compound, space group, functional, result
Ca3Cu2Zn2Si4, "Immm, orthorhombic", r2SCAN, interband ε2 (3 eV) 13; interband ε2 (5 eV) 9.3
Ni4Pt2Ga, P1, r2SCAN, magnetisation 0.36 T; spin polarisation at Fermi level -44 %
Cs5GeAs3, Pnma, r²SCAN+rVV10, "electrons per atom (filled shells, Cs 5p) 5.9; band centre from the valence band top (filled shells, Cs 5p) -9.66 eV; electrons per atom (filled shells, Ge 4s) 1.3; band centre from the valence band top (filled shells, Ge 4s) -8.88 eV; electrons per atom (filled shells, Ge 4p) 2.6; electrons per atom (filled shells, As 4s) 1.7"
MgRu6Si5, Immm, r2SCAN, "electrons per atom (filled shells, Ru 4d) 7.6; band centre from the Fermi level (filled shells, Ru 4d) -2.88 eV; electrons per atom (filled shells, Si 3p) 2.6; band centre from the Fermi level (filled shells, Si 3p) -4.87 eV"
V2CoRh, "P4/mmm, tetragonal", r2SCAN, interband ε2 (0.5 eV) 54; interband ε2 (0.75 eV) 32; interband ε2 (1 eV) 33; interband ε2 (1.25 eV) 46; interband ε2 (1.5 eV) 45; interband ε2 (2 eV) 39
CaCo2ZnGe2, "P-3m1, trigonal", r2SCAN, "electrons per atom (filled shells, Co 3d) 8.1; band centre from the Fermi level (filled shells, Co 3d) -1.80 eV; electrons per atom (filled shells, Zn 3d) 9.9; band centre from the Fermi level (filled shells, Zn 3d) -7.69 eV; electrons per atom (filled shells, Ge 4s) 1.6; band centre from the Fermi level (filled shells, Ge 4s) -9.07 eV"
ordered LaGe1.5Si0.5, "Pmm2, orthorhombic", r2SCAN, unscreened plasma energy of free electrons 4.77 eV; least unscreened plasma energy over polarisations 3.44 eV; lowest plasmon 13.63 eV; plasmonic quality −ε1/ε2 at 633 nm 0.30; sunlight absorbed by an opaque piece 39 %; daylight through a 10 nm film 29 %
IrPdSi, Pnma, r2SCAN, colour CIELAB (L*) 77; colour CIELAB (a*) 0.00; colour CIELAB (b*) 3; colour CIELAB (C*) 3